DFT results

| Crystal | System | Functional | Remark | Result |
|---|---|---|---|---|
| a-Al2O3 with a surface OH coverage of 7.2 per nm² | reaction O-H* + MoCl5 → O-MoCl4* + HCl at a full inhibitor layer of phenylphosphonic acid (bound by PhPO3H2 + OH* → PC6H6O3* + H2O; 3.6 per nm²), less one molecule per cell,, surface cell area 1.11 nm² | HSE06-D3(BJ)//r2SCAN+rVV10 | not checked against measurements; one patch of a glass that a learned potential made; the slab has a lower form | transition-state energy referenced to the reactants at infinite separation 0.10 eV; Ea from the adsorbed state 1.35 eV; shift of the transition-state energy by the inhibitor, inhibited less uninhibited surface, each at its best site 1.54 eV; ΔE_rxn (separated reactants → adsorbed products) -0.21 eV; reaction energy from the separated reactants to the separated products -0.80 eV |
| bare copper(100) | reaction [C4H9S]* + Hf(NMe2)4 → NMe2* + [C4H9S]Hf(NMe2)3* (Hf(NMe2)4 = tetrakis(dimethylamido)hafnium) at a full inhibitor layer of butanethiol (bound by BuSH → C4H9S* + ½ H2; 5.9 per nm²), surface cell area 1.01 nm² | r2SCAN+rVV10 | not checked against measurements; a product has no bond to the surface, and might desorb; a surface atom is drawn up, over an unknown barrier | ΔE_rxn (separated reactants → adsorbed products) 1.73 eV |
| bare cobalt(0001) | reaction Ru(tmm)(CO)3 → C7H5O3Ru* + H* (by C-H scission; Ru(tmm)(CO)3 = tricarbonyl(trimethylenemethane)ruthenium) at a full inhibitor layer of trimethoxy(propyl)silane (bound by Si(nPr)(OMe)3 → SiC6H15O3* + ½ H2; 1.4 per nm²), 1.47 nm² supercell, gas pressure 10 Pa | transition-state theory on r2SCAN+rVV10 | not checked against measurements; from a constrained structure, not a true saddle; the inhibitors move aside, over an unknown barrier; the rate leaves out the wait in a deeper state, so may be far too fast; the top may be a constrained point on the way into the layer; with estimated vibrations | log10 k_fwd (k_fwd in s⁻¹, adsorbed reactant) at 250 °C 9.5 |
| hydrogen-terminated silicon (110) surface with one H atom on each topmost Si | reaction Si-H* + Ge2H6 → Si-GeH3* + GeH4, 1.25 nm² supercell, gas pressure 10 Pa | transition-state theory on optB88-vdW//r2SCAN+rVV10 | r2SCAN+rVV10 missed its lab check on sticking probabilities; a lower path may exist; with estimated vibrations | Arrhenius Ea of the reaction from the adsorbed state at 250 °C 2.25 eV; log10 k_fwd (k_fwd in s⁻¹, adsorbed reactant) at 250 °C -9.5; base-10 logarithm of the reactive sticking coefficient, 250 °C -22.5 |
| bare tungsten(110) | reaction SiH2(NEt2)2 → SiH(NEt2)2* + H* (SiH2(NEt2)2 = bis(diethylamino)silane) at a full inhibitor layer of aniline (bound by aniline → C6H6N* + ½ H2; 2.7 per nm²), surface cell area 1.48 nm² | optB88-vdW//r2SCAN+rVV10 | not checked against measurements | ΔE_rxn (separated reactants → adsorbed products) -0.64 eV |
| bare ruthenium(0001) | reaction AlH3(NMe3) → AlH2(NMe3)* + H* (AlH3(NMe3) = trihydrido(trimethylamine)aluminium) at a full inhibitor layer of (dimethylamino)trimethylsilane (bound by SiMe3(NMe2) → SiC5H14N* + ½ H2; 1.9 per nm²), less one molecule per cell,, 1.57 nm² supercell, gas pressure 10 Pa | transition-state theory on optB88-vdW//r2SCAN+rVV10 | not checked against measurements; an unconfirmed saddle; with estimated vibrations | log10 k_fwd (k_fwd in s⁻¹, adsorbed reactant) at 250 °C 12.8; base-10 logarithm of the reactive sticking coefficient, 250 °C 0.0 |
| TiN(100) (clean surface) | reaction Y(MeCp)3 → C18H20Y* + H* (by C-H scission, on the surface's metal atoms; Y(MeCp)3 = tris(methylcyclopentadienyl)yttrium) at a full inhibitor layer of aniline (bound by aniline → C6H6N* + ½ H2; 4.5 per nm²), less one molecule per cell,, 1.78 nm² supercell, gas pressure 10 Pa | transition-state theory on rev-vdW-DF2//r2SCAN+rVV10 | not checked against measurements; a higher saddle may lie on the way; assumes that the H is carried off; no saddle was found; other bonds change too; the products lie above the transition state; with estimated vibrations | lg(r_net / s⁻¹) per site, competing pathways excluded, T = 150 °C -13.7; lg(r_net / s⁻¹) per site, competing pathways excluded, T = 250 °C -11.3; lg(r_net / s⁻¹) per site, competing pathways excluded, T = 350 °C -9.6 |
| wurtzite CoO(0001) with 5.7 bridging OH per nm² (a model of cobalt's native oxide) | reaction C4H12NSi* + H2 → C4H13NSi + H* at a full inhibitor layer of bis(dimethylamino)dimethylsilane (bound by SiMe2(NMe2)2 + H* → SiC4H12N* + C2H7N; 2.8 per nm²), 1.40 nm² cell, gas at 10 Pa | transition-state theory on optB88-vdW//r2SCAN+rVV10 | r2SCAN+rVV10 missed its lab check on layers' densities and losses; a higher saddle may lie on the way; this method nearly closes the oxide's gap; with estimated vibrations | log10 k_fwd (k_fwd in s⁻¹, adsorbed reactant) at 250 °C -12.5 |
| hydroxylated hexagonal La2O3(0001), with 10.0 OH per nm² | reaction Hf(NMe2)4 → Hf(NMe2)3* + NMe2* (Hf(NMe2)4 = tetrakis(dimethylamido)hafnium), 1.20 nm² cell | rev-vdW-DF2//r2SCAN+rVV10 | r2SCAN+rVV10 missed its lab check on barriers; a lower path may exist; includes a rearrangement of the surface; the slab has a lower form; the surface has many forms, and lower ones may exist | Ea from the adsorbed state 1.11 eV |
| a-HfO2 with a surface OH coverage of 6.7 per nm² | reaction O-H* + Hf(NO3)4 → O-Hf(NO3)3* + HNO3 at a full inhibitor layer of acetylacetone (enol) (bound by Hacac + OH* → C5H7O2* + H2O; 3.3 per nm²), surface cell area 1.19 nm² | optB88-vdW//r2SCAN+rVV10 | not checked against measurements; one patch of a glass that a learned potential made; the inhibitors move aside, over an unknown barrier | ΔE_rxn (separated reactants → adsorbed products) -0.39 eV; reaction energy from the separated reactants to the separated products 0.48 eV |
| model SiOCH: methylated a-SiO2, 2.8 Si-CH3 nm⁻², 1.4 OH nm⁻² | reaction Ru(tmm)(CO)3 → Ru(tmm)(CO)2* + CO (Ru(tmm)(CO)3 = tricarbonyl(trimethylenemethane)ruthenium) at a full inhibitor layer of 1,3-diisopropylimidazol-2-ylidene (bound by IiPr + H* → C9H17N2*; 0.7 per nm²), 1.45 nm² supercell, gas pressure 10 Pa | transition-state theory on optB88-vdW//r2SCAN+rVV10 | not checked against measurements; from a constrained structure, not a true saddle; one patch of a glass that a learned potential made; the slab may have a lower form; with estimated vibrations | lg(r_net / s⁻¹) per site, competing pathways excluded, T = 150 °C -22.8; lg(r_net / s⁻¹) per site, competing pathways excluded, T = 250 °C -18.5; lg(r_net / s⁻¹) per site, competing pathways excluded, T = 350 °C -15.6 |
| bare tetragonal W2N(001), β-Mo2N-type | reaction MoCl5 → MoCl3* + Cl* + Cl* (in which further bonds part too), surface cell area 1.46 nm² | RPBE//r2SCAN+rVV10 | not checked against measurements; its electronic state is in doubt; other bonds change too; the slab has a lower form | reaction energy from the separated reactants to the adsorbed products, with the surface annealed -5.34 eV |
| Cu2O(100) with 5.6 bridging OH per nm² (a model of copper's native oxide), carrying the product of O-H* + RuCpEt(CO)2 → O-RuEt(CO)2* + CpH | H2 adsorbed, surface cell area 1.43 nm² | HSE06-D3(BJ)//r2SCAN+rVV10 | not checked against measurements; the precursor's own reaction is doubtful | molecular adsorption energy (negative if bound) -0.07 eV |
| OH/H2O-terminated GaN(0001), with OH on 3/4 and H2O on 1/4 of the topmost Ga atoms | reaction O-H* + MoF6 → O-MoF5* + HF, 1.05 nm² supercell, gas pressure 10 Pa | transition-state theory on rev-vdW-DF2//r2SCAN+rVV10 | this method missed its lab check on sticking probabilities; a higher saddle may lie on the way; includes a surface proton's move; the polar slab has an unscreened field; the slab has a lower form | Arrhenius Ea of the reaction from the adsorbed state at 250 °C 0.53 eV; log10 k_fwd (k_fwd in s⁻¹, adsorbed reactant) at 250 °C 8.7 |
| bare platinum(111) | reaction Ru(acac)2(CO)2 → Ru(acac)(CO)2* + acac* (Ru(acac)2(CO)2 = bis(acetylacetonato)dicarbonylruthenium), 1.67 nm² supercell, gas pressure 10 Pa | transition-state theory on optB88-vdW//r2SCAN+rVV10 | r2SCAN+rVV10 missed its lab check on sticking probabilities; a higher saddle may lie on the way; its electronic state is in doubt; the adsorbed molecule has a nearly broken bond; the saddle may be that of another motion; with estimated vibrations | log10 k_fwd (k_fwd in s⁻¹, adsorbed reactant) at 250 °C 4.9 |
| hydroxylated m-ZrO2(-111) surface (4.5 bridging OH/nm²) | reaction [C2H5O]* + MoCl5 → Cl* + [C2H5O]MoCl4 at a full inhibitor layer of ethanol (bound by EtOH + OH* → C2H5O* + H2O; 4.5 per nm²), less one molecule per cell,, surface cell area 1.33 nm² | optB88-vdW//r2SCAN+rVV10 | not checked against measurements; in the adsorbed product the ligand only bridges to the surface | ΔE_rxn (separated reactants → adsorbed products) -2.06 eV |
| bare molybdenum(110) | reaction MoCl5 → MoCl4* + Cl* at a full inhibitor layer of 1,3-diisopropylimidazol-2-ylidene (bound by IiPr → C9H15N2* + ½ H2; 2.0 per nm²), surface cell area 1.54 nm² | rev-vdW-DF2//r2SCAN+rVV10 | not checked against measurements; from a constrained structure, not a true saddle; the reference layer relaxed to a lower form | transition-state energy referenced to the reactants at infinite separation -1.87 eV |
| bare cubic-phase TaN(100) with a distortion | reaction HfCl4 → HfCl3* + Cl* at a full inhibitor layer of (dimethylamino)trimethylsilane (bound by SiMe3(NMe2) → SiC5H14N* + ½ H2; 1.9 per nm²), less one molecule per cell,, 1.54 nm² supercell, gas pressure 10 Pa | transition-state theory on rev-vdW-DF2//r2SCAN+rVV10 | not checked against measurements; its electronic state is in doubt; the ideal slab's distortion is peculiar to this cell; the product can fall back, so it assumes a further step that takes 1 s; with estimated vibrations | lg(r_net / s⁻¹) per site, competing pathways excluded, T = 150 °C 0.1; lg(r_net / s⁻¹) per site, competing pathways excluded, T = 250 °C 0.1; lg(r_net / s⁻¹) per site, competing pathways excluded, T = 350 °C 0.0 |
| a-TiO2 at 4.1 OH nm⁻² with surface-bound O-Ru(C6H6)(chd·H)* from the Ru(C6H6)(chd) + O-H* step that moves H onto chd | reaction Ru(C6H6)(chd·H)* + H2 → RuH(C6H6)* + chd·H2, surface cell area 1.46 nm² | optB88-vdW//r2SCAN+rVV10 | not checked against measurements; a lower path may exist; one patch of a glass that a learned potential made | Ea from the adsorbed state 1.08 eV; transition-state energy referenced to the reactants at infinite separation 0.95 eV |
| amorphous Ta2O5 carrying chemisorbed O-Ru(EtCp)* (from Ru(EtCp)(NC4H4) + O-H*, pyrrole eliminated), 4.7 OH per nm² | reaction Ru(EtCp)* + H2 → RuH(EtCp)* + H* (with that H on an atom that held the fragment), surface cell area 1.27 nm² | r2SCAN+rVV10 | one patch of a glass that a learned potential made; the slab has a lower form | length of the new H-O bond in the product 1.01 angstrom; length of the new Ru-H bond in the product 1.58 angstrom |
| Si0.5Ge0.5(100), with OH on each dimer's Si and H on its Ge, on alternate sides of the row | reaction O-H* + Ru(EtCp)2 → O-Ru(EtCp)* + EtCpH (Ru(EtCp)2 = bis(ethylcyclopentadienyl)ruthenium), 1.22 nm² cell, gas at 10 Pa | transition-state theory on rev-vdW-DF2//r2SCAN+rVV10 | this method missed its lab check on sticking probabilities; one random arrangement of the alloy | Arrhenius Ea of the reaction from the adsorbed state at 250 °C 1.88 eV; log10 k_fwd (k_fwd in s⁻¹, adsorbed reactant) at 250 °C -6.6; lg(k_rev/s⁻¹), T = 250 °C 7.3; base-10 logarithm of the reactive sticking coefficient, 250 °C -16.5 |
| fully H-covered 4H-SiC(0001) with one adatom on each top Si site | reaction Si-H* + Ru(dmbd)(CO)3 → Si-Ru(CO)3(dmbd·H)* (Ru(dmbd)(CO)3 = tricarbonyl(2,3-dimethylbutadiene)ruthenium), surface cell area 0.98 nm² | r2SCAN+rVV10 | this method missed its lab check on barriers; on the hexagonally stacked one of this polytype's two terraces | Ea from the adsorbed state 2.32 eV; transition-state energy referenced to the reactants at infinite separation 1.88 eV |
| amorphous Si3N4 with 4.3 NH2 and 4.3 NH per nm² | reaction C8H18O3P* + H* → C8H18 + HO3P* at a full inhibitor layer of octylphosphonic acid (bound by OctPO3H2 + NH2* → PC8H18O3* + NH3; 4.3 per nm²), 1.16 nm² cell | transition-state theory on rev-vdW-DF2//r2SCAN+rVV10 | r2SCAN+rVV10 missed its lab check on layers' densities and losses; its edge-sharing tetrahedra may be unusually reactive; one patch of a glass that a learned potential made; other bonds change too; the slab has a lower form | lg(k_rev/s⁻¹), T = 250 °C 10.6 |
| amorphous MoO3 slab with a surface OH density of 4.1 per nm², modeling the native oxide on molybdenum | tetrakis(dimethylamido)hafnium adsorbed on a full inhibitor layer of 3-hexyne (bound by hexyne + H* → C6H11*; 2.7 per nm²), less one molecule per cell,, surface cell area 1.46 nm² | optB88-vdW//r2SCAN+rVV10 | not checked against measurements; one patch of a glass that a learned potential made | molecular adsorption energy (negative if bound) -1.41 eV |